- LiCN (lithium cyanide) (Pmmn): MACE-MPA-0 (machine-learned potential) (remark: doubtful: it relaxed to a cell whose proportions differ from the given one's by over 8%) formation energy -0.32 eV/atom; vs experiment: LiCN (Pnma): formation enthalpy = -121 kJ/mol
- NbTi3Si4 (Pm): DFT (LDA) density of states within about 0.2 eV of the Fermi level 0.506 states/eV per atom